Calculated properties

Q: What does DFT-r2SCAN give for Y4GeSi3 (Pmm2)?
A: The minimum Si–Si interatomic distance is 2.51 Å, the minimum germanium–silicon bond distance d_min is 2.57 Å, the minimum yttrium–germanium bond distance d_min is 2.96 Å and the minimum yttrium–silicon bond distance d_min is 2.96 Å.